elementary step Si₂H₆_ad → 2 SiH₃_ad on Rh(111) with a Cl precoverage of 6.0 × 10¹⁴ atoms/cm², supercell area of 1.01 nm² by harmonic transition-state theory on r²SCAN+rVV10//rev-vdW-DF2 (remark: the same calculation in rev-vdW-DF2 missed its lab check on clean surfaces' barriers; the path may rise further; only an estimate, as no saddle converged; the slab's lower magnetic state isn't used; further bonds break past the saddle) => log10 of the reaction probability per collision from the gas (300 °C, if the layer doesn't block it) -0.4
surface reaction MoO₂Cl₂_ad → MoO₂Cl_ad + Cl_ad on Si-terminated MoSi₂(112) (tetragonal phase) in the presence of 12.1 coadsorbed O per nm², supercell area of 1.24 nm² by harmonic transition-state theory on rev-vdW-DF2 (remark: this method missed its lab check on clean surfaces' barriers; the layer has a lower arrangement that the search missed; the saddle has no imaginary mode on a rigid slab; the surface itself rearranges; the layer rearranges into a higher form than its reference, and a lower one may exist; may include a further rebuilding of the surface; DFT didn't follow the whole path) => log10 of the reaction probability per collision from the gas (300 °C, if the layer doesn't block it) -16.9
the reaction AlCl2I* → AlClI* + Cl* on Al/Rh-terminated RhAl(110) by harmonic transition-state theory on r²SCAN+rVV10//rev-vdW-DF2 (remark: the same calculation in rev-vdW-DF2 missed its lab check on barriers; the saddle has no imaginary mode on a rigid slab) => log10 of the reaction probability per collision from the gas (300 °C) 0.0
*NH₃ → *NH₂ + *H on (CH₃)₃CN*-precovered Mo(110), 1.7 (CH₃)₃CN* nm⁻², supercell area of 1.75 nm² by harmonic transition-state theory on optB88-vdW//rev-vdW-DF2 (remark: the same calculation in rev-vdW-DF2 missed its lab check on clean surfaces' barriers; any barrier to entering the layer is left out) => log10 of the reaction probability per collision from the gas (300 °C, if the layer doesn't block it) -0.2
the reaction N2H4* → NH2NH* + H* on Hf/N-terminated HfN(100) by harmonic transition-state theory on rev-vdW-DF2 (remark: this method missed its lab check on barriers; the barrier may be too low, as DFT didn't follow the whole path) => log10 of the reaction probability per collision from the gas (300 °C) 0.0
Al(acac)I2* → Al(acac)I* + I* on the Al/Co-terminated CoAl(110) surface, acac: acetylacetonate by harmonic transition-state theory on optB88-vdW//rev-vdW-DF2 (remark: the same calculation in rev-vdW-DF2 missed its lab check on barriers; the barrier may be far too high, as the path may not begin at the reactant's lowest pose) => log10 of the reaction probability per collision from the gas (300 °C) 0.0
reaction Cu(hfac)2* → Cu(CF3C(O)CC(CF3)O)(hfac)* + H* on Al-terminated θ-CuAl2(001) precovered with 0.5 hfac per nm², 1.83 nm² cell, hfac: hexafluoroacetylacetonate by harmonic transition-state theory on optB88-vdW//rev-vdW-DF2 (remark: the same calculation in rev-vdW-DF2 missed its lab check on clean surfaces' barriers; the surface itself rearranges; may be too fast, as any rise to the separated fragments isn't counted) => log10 of the reaction probability per collision from the gas (300 °C, if the layer doesn't block it) 0.0
C54-TiSi₂(111) surface step Si₂H₆(a) → SiH₃SiH₂(a) + H(a) (Si-terminated, 4.4 CH₃CH(CH₃)O/nm² preadsorbed), supercell area of 1.36 nm² by harmonic transition-state theory on r²SCAN+rVV10//rev-vdW-DF2 (remark: the same calculation in rev-vdW-DF2 missed its lab check on clean surfaces' barriers; the layer has a lower arrangement that the search missed; the surface itself rearranges; counts from the reactant's rearranged layer; the top may be too high, as its layer is in a higher form than the reactant's; the search may have missed a lower arrangement of the layer; the barrier may be far too high, as the top wasn't joined to the reactant; no saddle, as the path falls straight to the products; further bonds break past the saddle) => log10 of the reaction probability per collision from the gas (300 °C, if the layer doesn't block it) -10.8
reaction Ru(PhEt)(chd)* → Ru(cyclo[CH2CHCHCHCHCH])(PhEt)* + H* on Ru(0001) precovered with 5.0 O per nm², 1.59 nm² cell, PhEt: ethylbenzene, chd: 1,3-cyclohexadiene by harmonic transition-state theory on RPBE//rev-vdW-DF2 (remark: any barrier to entering the layer is left out; may be too fast, as any rise to the separated fragments isn't counted) => log10 of the reaction probability per collision from the gas (300 °C, if the layer doesn't block it) -18.6
reaction Ru(acac)2(CO)2* → Ru(acac)2(CO)* + CO* on Al-terminated RuAl(100) precovered with 1.9 acac per nm², 1.61 nm² cell, acac: acetylacetonate by harmonic transition-state theory on rev-vdW-DF2 (remark: this method missed its lab check on clean surfaces' barriers; the barrier may be too high, as the path starts above the reactants' lowest state; the saddle has no imaginary mode on a rigid slab; any barrier to entering the layer is left out; may be too fast, as any rise to the separated fragments isn't counted) => log10 of the reaction probability per collision from the gas (300 °C, if the layer doesn't block it) 0.0
loss of N(CH₃)₂ from surface-bound AlH₂(N(CH₃)₂), giving AlH₂* + N(CH₃)₂*, on Al/Ir-terminated IrAl(110) by harmonic transition-state theory on rev-vdW-DF2 (remark: this method missed its lab check on barriers) => log10 of the reaction probability per collision from the gas (300 °C) 0.0
H₂O(ads) → OH(ads) + H(ads) on Ir(111) at a F precoverage of 13.6 nm⁻², supercell area of 1.03 nm² by harmonic transition-state theory on optB88-vdW//rev-vdW-DF2 (remark: the same calculation in rev-vdW-DF2 missed its lab check on clean surfaces' barriers; any barrier to entering the layer is left out) => log10 of the reaction probability per collision from the gas (300 °C, if the layer doesn't block it) -2.3
dissociation of adsorbed Si₃H₈ into adsorbed SiH₃SiH₂SiH₂ and an adsorbed H atom on Ni-terminated δ-Ni₂Si(100) (axes b < a < c) by harmonic transition-state theory on optB88-vdW//rev-vdW-DF2 (remark: the same calculation in rev-vdW-DF2 missed its lab check on barriers; the barrier may be too low, as DFT didn't follow the whole path; it probably has a faster way to split) => log10 of the reaction probability per collision from the gas (300 °C) 0.0
the reaction SiH2Cl2* → SiHCl2* + H* on Si-terminated CoSi2(111) precovered with 6.3 CH2CHCH2 per nm², 1.12 nm² cell by harmonic transition-state theory on RPBE//rev-vdW-DF2 (remark: the surface itself rearranges; the search may have missed a lower arrangement of the layer; the barrier may be too low, as DFT didn't follow the whole path; a lower path may have been missed) => log10 of the reaction probability per collision from the gas (300 °C, if the layer doesn't block it) -29.1